Calculated properties

formula  symmetry  system  theory  ΔH_sol(Ge on Si site) [eV]  heat of solution of germanium on the silicon sublattice at the solubility limit [eV]  Ge_Si defect relaxation volume ΔV_rel [Å3]  binding energy between a vacancy and substitutional germanium on the silicon site [eV]
Hf3Si2  P4/mbm  dilute Ge solute  r²SCAN  -1.10  0.02  2.0  0.23